Calculated properties

orthorhombic MnTe2Ti [Pbcn]
functional: HSE06+D3
net magnetization: 0.00 μB/atom

NiFe2SiO6 [P-1]
functional: HSE06
net magnetization: 0.20 μB/atom

NiAl2ZrN4 [Pmm2]
functional: r²SCAN
remark: the magnetic order is undecided
net magnetization: 0.00 μB/atom

monoclinic Cu5Sb3Th [Pm]
functional: r2SCAN+rVV10
net magnetization: 0.00 μB/atom

Fe2SBr2 [Cmc21]
functional: r2SCAN+rVV10
net magnetization: 0.00 μB/atom

Sr2MgIn2N4 [P21/m]
functional: r²SCAN
net magnetization: 0.00 μB/atom

tetragonal Mn9Nb4Sn5TaZr [I-4]
functional: r²SCAN
net magnetization: 1.24 μB/atom

orthorhombic K2O3Rh [Immm]
functional: r²SCAN
net magnetization: 0.00 μB/atom